Calculated properties

diamond cubic Si (Fd3̄m, cubic), substitutional boron adjacent to an interstitial manganese atom, net charge 0, Cs with pseudo-C3v symmetry | RPBE at r2SCAN's lattice | mean B–Si distance over 4 neighbors of the defect B atom in a 64-site cell with one k-point 2.125 Å